First-principles data

According to PBEsol+SOC, BaPbFeNbO₆ (F4̄3m) has a largest on-site spin moment of 3.938 Bohr magnetons and a maximum absolute m_orb over all atomic sites of 0.024 Bohr magnetons.

According to HSE06 hybrid DFT, a SrAg₂SeTe(112̄0) slab (P3m1) (film thickness 9.0 Å) has a mean nearest-neighbour distance of 2.778 angstrom, a slab thickness between the outermost nuclei of 7.522 angstrom and a shortest nearest-neighbor distance of 2.641 angstrom.

At the r2SCAN meta-GGA level, BaMgAsH (P3m1) shows a unit cell dimension a of 4.506 angstrom and a unit cell dimension c of 5.119 angstrom.

At the HSE06 hybrid DFT level, Sc₂InAlC (P4/mmm) shows a near-Fermi-level density of states (DOS, window half-width ≈ 0.4 eV) of 0.159 states/eV per atom.

At the OFR2 level, the C_B defect in FeNiB (Pnma) (sublattice concentration 1/8) (remark: doubtful: it includes the strain energy of another functional's geometry) shows a ΔE_sub of 1.51 eV.

At the rev-vdW-DF2 level, TiSnSSe₃ (Pm) shows a volume of 23.7 Å³/atom.

According to HSE06 hybrid DFT, the (100) surface of Ba2Ca2SbBiS (I4mm) (5.2 Å film) has a calculated band-gap energy of 1.59 eV.

According to DFT (PBEsol), MnGa₃ (P4₂/mnm) has a near-Fermi-level density of states (DOS, window half-width ≈ 0.4 eV) of 0.379 states/eV per atom, a DOS spin polarization near EF of 19.11 % and a largest on-site spin moment of 0.957 Bohr magnetons.